Ca₂Hg₃Ge in R-3m, rhombohedral was studied in WC (remark: doubtful: the k-mesh, or the interpolation on it, may be too coarse), where its density of states within about 0.2 eV of the Fermi energy equals 0.472 states/eV per atom.
Within PBE+D3(BJ), CuAuSn in I4/mmm is found to have a density of states within about 0.2 eV of the Fermi energy of 0.309 states/eV per atom.
Within rev-vdW-DF2, HfTiW₂Si₄ in Pmm2, orthorhombic is found to have a density of states within about 0.2 eV of the Fermi energy of 0.461 states/eV per atom.
Within DFT-PBE, delafossite PdCoO₂ (+2.4% uniaxial strain parallel to [11-20]) (remark: doubtful) is found to have a density of states within about 0.2 eV of the Fermi energy of 0.210 states/eV per atom.
Within DFT-r2SCAN, Ta5C2N3 in R-3m is found to have a density of states within about 0.2 eV of the Fermi energy of 0.372 states/eV per atom.
Pd₅InAs in P4/mmm, tetragonal (biaxial ε∥ = -3%, (001) plane) was studied in DFT-PBEsol, where its density of states within about 0.2 eV of the Fermi energy equals 0.159 states/eV per atom, its strain energy equals 25.26 meV per atom and its average in-plane stress (σxx + σyy)/2 (tensile > 0) equals -8.622 GPa.
Ga₃AsSb₂ in P3m1, trigonal was studied in DFT (LDA) (remark: doubtful), where its density of states within about 0.2 eV of the Fermi energy equals 0.029 states/eV per atom.
W₄Mo₃ in Fmm2, orthorhombic (-2% uniaxial strain parallel to [010]) was studied in DFT-PBEsol, where its density of states within about 0.2 eV of the Fermi energy equals 0.508 states/eV per atom, its strain energy equals 7.367 meV per atom and its uniaxial tensile stress (negative in compression) equals -7.459 GPa.
Within DFT (LDA), Ca2AsVO6 in I4/m is found to have a density of states within about 0.2 eV of the Fermi energy of 0.142 states/eV per atom and a largest single-site spin moment (m_max) of 0.000 Bohr magnetons.
Within revTPSS, PdAu₂Sn in P3m1, trigonal (P = 8 GPa) is found to have a density of states within about 0.2 eV of the Fermi energy of 0.311 states/eV per atom.
TiHfSiGe in Pmmm, orthorhombic was studied in r²SCAN+rVV10, where its density of states within about 0.2 eV of the Fermi energy equals 0.476 states/eV per atom.
selenium in C2/m, monoclinic was studied in DFT (LDA) (remark: doubtful: the k-mesh, or the interpolation on it, may be too coarse), where its density of states within about 0.2 eV of the Fermi energy equals 0.214 states/eV per atom and its average vF equals 6.032 10⁵ m/s.
Within DFT-r2SCAN, ordered WGe₀.₅Si₁.₅ in Amm2, orthorhombic is found to have a density of states within about 0.2 eV of the Fermi energy of 0.082 states/eV per atom.
Within DFT-PBE, TiNbGe2 in Cmmm (at 5 GPa) is found to have a density of states within about 0.2 eV of the Fermi energy of 0.527 states/eV per atom and an average vF of 4.202 10⁵ m/s.
WMoN2 in Pmm2 (+2% biaxial strain in the (010) plane) was studied in WC, where its density of states within about 0.2 eV of the Fermi energy equals 0.556 states/eV per atom and its average vF equals 5.172 10⁵ m/s.
CuCo₃ in Cmmm, orthorhombic was studied in WC, where its density of states within about 0.2 eV of the Fermi energy equals 1.179 states/eV per atom, its average vF equals 2.640 10⁵ m/s, its spin polarisation in the vicinity of the Fermi level equals -71.61 % and its largest single-site spin moment (m_max) equals 1.694 Bohr magnetons.
Ti₂TaNbW₄ in P2/m, monoclinic (+1.5% uniaxial strain parallel to [100]) was studied in DFT-PBEsol, where its density of states within about 0.2 eV of the Fermi energy equals 1.126 states/eV per atom, its strain energy equals 2.025 meV per atom and its uniaxial tensile stress (negative in compression) equals 2.920 GPa.
Au₃Sn in P-6m2, hexagonal was studied in LAK, where its density of states within about 0.2 eV of the Fermi energy equals 0.296 states/eV per atom and its average vF equals 12.17 10⁵ m/s.
BaCaNb₂O₆ in P4/mmm, tetragonal (biaxial ε∥ = -0.75%, (110) plane) was studied in DFT-PBEsol (remark: doubtful), where its density of states within about 0.2 eV of the Fermi energy equals 0.242 states/eV per atom.
Cs2MnFeS4 in Imm2 (-1% biaxial strain in the (001) plane) was studied in DFT-PBE (remark: not the ground state; doubtful), where its density of states within about 0.2 eV of the Fermi energy equals 0.312 states/eV per atom and its spin polarisation in the vicinity of the Fermi level equals 9.42 %.
Within DFT-PBEsol, rhombohedral Sb in R-3m (-1% biaxial strain in the (0001) plane) (remark: doubtful) is found to have a density of states within about 0.2 eV of the Fermi energy of 0.115 states/eV per atom.
Ba₃Hf₃Al₂ in P-4m2, tetragonal (P = 3 GPa) was studied in SCAN, where its density of states within about 0.2 eV of the Fermi energy equals 1.118 states/eV per atom.
MoPt in P-6m2, hexagonal (biaxial ε∥ = -3%, (0001) plane) was studied in DFT (LDA), where its density of states within about 0.2 eV of the Fermi energy equals 0.765 states/eV per atom and its average vF equals 5.881 10⁵ m/s.
Ti₃MoSi₄ in Pmmm, orthorhombic was studied in DFT-PBEsol, where its density of states within about 0.2 eV of the Fermi energy equals 0.606 states/eV per atom.